SiMe3(OH) adsorbed on bare monoclinic HfO2(-111), coverage 0.76 per nm², reacted: split into SiC3H9O (on Hf) and H (on O), 1 O-H bond opened by r2SCAN+rVV10 (remark: not checked against measurements; other products may be lower) -> reactive adsorption energy from the gas (negative if exothermic) -2.26 eV
Sn(NMe2)4 adsorbed on Ge(100)-(2×1), with one H on each dimer atom, coverage 0.78 per nm², reacted: SnC8H25N4 (with H from the surface, on Ge) by HSE06-D3//r2SCAN+rVV10 (remark: not checked against measurements; other products may be lower) -> reactive adsorption energy from the gas (negative if exothermic) -1.74 eV